DFT results

Q: What does optB86b-vdW on r2SCAN geometries give for migration of the rhodium interstitial in ZrSi₂ (space group Cmcm, No. 63) (c < a < b setting) (remark: not checked against measurements)?
A: The migration energy along [100] is 3.02 eV, the barrier to migration parallel to the (010) plane is 3.05 eV, the upper bound on the migration barrier for three-dimensional diffusion is 5.30 eV and the formation energy of the highest transition state for Rh migration, referenced to bulk Rh is 1.96 eV.

Task: estimate the HSE06 ΔSCF result for an O atom (bonded to 2 Zr at 2.06 to 2.22 Å and 2 Hf at 2.11 to 2.38 Å; 2.7 Å from the defect's centre; 2.9 Å into the orthorhombic Hf0.5Zr0.5O2 from the interface) at an O vacancy (charge +2; 4.5 Å into the orthorhombic Hf0.5Zr0.5O2 from the interface) in a stack of orthorhombic Hf0.5Zr0.5O2(100) on amorphous SiO2 (remark: atoms' shifts narrowly missed their lab check; one small model of the interface; the alloy is an ordered stand-in).
Answer: O 1s core-level binding energy shift, referenced to the mean line inside orthorhombic Hf₀.₅Zr₀.₅O₂ without the defect 0.71 eV

Task: estimate the r2SCAN meta-GGA result for C on La's site in hexagonal La2O3 (space group P-3m1) (charge +1, at a 4-fold site of O, 4-fold site of O and a 4-fold site of O, C1 symmetry, local vibrational mode: the highest of 6) (remark: its lab check passed, but had no case like this; the structure may be metastable in r2SCAN).
Answer: ω_harm 1349 cm^-1 and harmonic frequency with ¹³C substituted for ¹²C at the defect C atom 1309 cm^-1

Task: estimate the r2SCAN+rVV10 result for Sn5 on S-deficient monolayer MoS₂ (freestanding, one S vacancy per 16 top S sites) (energetically preferred 3D or upright adsorption geometry).
Answer: minimum Sn–Sn distance within the cluster 2.84 Å, distance to the nearest surface S atom 2.63 Å, net Bader charge of the cluster 1.10 e, Σm_Hirshfeld over the cluster atoms (spin only) 0.0 μB and cluster–support adhesion energy, E_adh (gas-phase cluster fixed in the adsorbed geometry as reference, positive for binding) 4.88 eV

Task: estimate the RPBE ΔSCF on r2SCAN+rVV10 geometries result for a Si atom (bonded to 2 H and 2 N) of intact adsorbed SiH2(NMe2)2 on Ir(111), with a quarter layer of O in fcc hollows (2×2) (coverage 0.98 per nm²) (remark: its lab check passed, but had no case like this; at best metastable, as a reacted form is lower).
Answer: Si 2p3/2 core-level binding energy (CLBE, Fermi-level reference, aligned to one measured peak) 100.91 eV

Q: What does HSE06 hybrid DFT give for Mg on Sn's site in rutile SnO2 (space group P42/mnm) (net spin 2 μB at charge 0 and 1 μB at charge -1) (remark: the carrier changes its orbital on the way; such barriers missed their lab check, and real ones can be far lower)?
A: The ΔEb for e⁻ capture (Marcus), initial charge state 0 is 0.16 eV and the Marcus-theory energy barrier to hole capture, initial charge -1 is 0.01 eV.

Q: What does HSE06 ΔSCF on r2SCAN geometries give for the hydrogen–magnesium complex (Hᵢ–Mg_Ga) in 3C-GaP (charge 0, atom: P with 3 Ga at 2.32 to 2.34 Å and 1 Mg at 2.39 Å, 2.4 Å from the defect) (remark: such values missed their lab check, which had only other elements; one k-point can split like atoms by about 0.3 eV)?
A: The EB(P 2p) − EB(P 2p, perfect crystal) is -0.48 eV.

Q: What does TASK give for an O vacancy near the interface of amorphous Al2O3 on amorphous SiO2 (4.7 Å into the amorphous SiO2 from interface 1, at a site bonded to 2 Si) (remark: one site in one model; its rebonding leaves an atom further out short of a bond; the same calculation in HSE06 missed its lab check)?
A: The defect level (+2/0) above EV of a-Al₂O₃ is 1.73 eV.